First-principles data

the tungsten titanium ruthenium oxide WTiRu2O8 (space group P2/m, No. 10) was studied in PET-MAD-S 1.6 (machine-learned potential), where its B_0 equals 222 GPa.
CsCl-type MnAu (+1.5% (111) biaxial strain) was studied in PBE, where its lattice constant a equals 3.229 Å, its calculated density equals 12.43 g/cm3, its average distance from each atom to its closest neighbor equals 2.753 Å, its minimum first-shell distance around Mn equals 2.753 Å, its maximum first-shell Mn–neighbour separation r_max equals 2.810 Å and its strain perpendicular to the (111) plane equals -0.804 %. Measurements on unstrained MnAu (β, CsCl type, Pm-3m) find a = 3.255 Å.
ordered Sn0.375Si0.125Ge0.5 (space group P-43m, No. 215) (+2.4% (001) biaxial strain) was studied in LAK (remark: doubtful: so small a gap may close between the k-points), where its theoretical bandgap energy equals 0.07 eV.
Within vdW-DF-cx, CaY (space group Pm-3m) (-2% uniaxial strain along [110]) is found to have a theoretical bandgap energy of 0.00 eV.
Within LDA, HfZr (space group P-6m2) (-3% biaxial strain in the (0001) plane) is found to have a DOS within ~0.2 eV of E_F of 1.067 states/eV per atom and an average electron speed at the Fermi level of 3.097 10⁵ m/s.
Al4NPAs2 (space group Cm, No. 8) was studied in PET-OMat-S (machine-learned potential), where its formation energy from the elements equals -0.57 eV/atom.
Within r2SCAN, monoclinic bismuth oxide (+1.5% (010) biaxial strain) is found to have a m_e* of 0.85 mₑ.
Within WC, SiO2 (silica) (space group Ima2, No. 46) (+1.6% (001) biaxial strain) (remark: doubtful) is found to have a hole effective mass m_h* harmonically averaged over directions of 5.325 mₑ.